Simulation summary

Task: estimate the rev-vdW-DF2 result for In on Mo's site in free-standing monolayer 2H-MoSe2 (remark: a lower bound, as the guest's own compounds aren't counted; not checked against measurements).
Answer: uncharged-defect formation energy (Mo-rich, μ_In from solid In) 4.38 eV and uncharged-defect formation energy (Se-rich, μ_In from solid In) 2.53 eV